Calculated properties

Zr₃Ru₄Zn (R-3m) was studied in DFT (r2SCAN), where its mean net atomic charge of Zr from Bader analysis equals 1.55 e, its mean net atomic charge of Ru from Bader analysis equals -1.20 e and its mean net atomic charge of Zn from Bader analysis equals 0.14 e.

Within DFT (r2SCAN), RbNa₂SbF₆ (R3) is found to have a mean net atomic charge of Rb from Bader analysis of 0.91 e, a mean net atomic charge of Na from Bader analysis of 0.90 e, a mean net atomic charge of Sb from Bader analysis of 2.21 e and a mean net atomic charge of F from Bader analysis of -0.82 e.